Computed values

crystal, space group, system, functional, remark, result
SrPt₂InSb (1 0 0) surface, P2₁/m, d_slab = 9.4 Å, rev-vdW-DF2, -, work function φ 4.00 eV
MgPt6Bi, P4/mmm, -, r2SCAN, -, unit-cell edge length a 4.010 Å; c-axis length 8.124 Å
MgZnSSe, Cm, -, HSE06, -, calculated largest Eg near the Fermi energy 3.141 eV; calculated energy of the lowest unoccupied state relative to the highest occupied state 3.141 eV
Ba₂LaRuO₆, R3̄, "substitutional Lu on the Ba site, 1-in-6 replacement", r²SCAN+D3(BJ), not the ground state, substitution energy -0.72 eV
MnAu₂Ag₆ (0 0 1) surface, C2/m, d_slab = 12.1 Å, PBEsol, -, "near-Fermi-level density of states (DOS, window half-width ≈ 0.2 eV) 0.373 states/eV per atom; largest local spin magnetic moment μ_spin 4.112 Bohr magnetons"
KLi₂LaI₆, R3, -, PBEsol, -, mass per unit volume 4.256 g/cm³; mean nearest-neighbour (NN) spacing 3.025 Å; unit-cell edge length a 7.836 Å; c-axis length 20.98 Å; Li–neighbour distance averaged over the 6 closest atoms 2.999 Å
Ba2FeTaO6, P4/mmm, -, PBEsol+DMFT, not the ground state, maximum PM-phase persistent d-shell moment 4.648 Bohr magnetons; largest unscreened (instantaneous) d-shell local moment 4.683 Bohr magnetons
ordered Ta₀.₇₅Nb₀.₂₅S₂, R3̄m, -, r²SCAN+D3(BJ), -, cell volume per atom 19.8 Å^3/atom
NaRhSe₂, R3̄m, "substitutional Ni on the Rh site, 1-in-7 replacement", PBEsol, -, net spin magnetisation per cell 1 Bohr magnetons; largest local spin magnetic moment μ_spin 0.536 Bohr magnetons
Ca₅Ir₃S₁₂, P6̄2m, -, PBEsol, -, bulk elastic modulus 64 GPa
Ti3SiGe5, C2, -, PBEsol, -, cell volume per atom 15.2 Å^3/atom
SbAlTe3, P21/m, "(010) surface, 4.0 Å film", EV93, -, E_vac − E_VBM 5.14 eV